First-principles data

When Ar<sub>i</sub> in corundum (alumina) is calculated with DD-RSH-CAM (remark: this charge state isn't settled), the shortest Ar–Al separation, defect charge +3 is 2.15 angstrom, the shortest Ar–O separation, defect charge 0 is 2.17 angstrom and the shortest Ar–Al separation, defect charge -2 is 2.02 angstrom.